First-principles data

layer of atomic N on the Si-terminated tetragonal MoSi2(112) surface, 4.8 N atoms/nm²; RPBE on rescaled rev-vdW-DF2 geometries (remark: the same calculation in rev-vdW-DF2 missed its lab check on pure metals); mean adsorption energy per N atom (N taken from gaseous NH3 minus 3/2 H2, negative if exothermic) 0.38 eV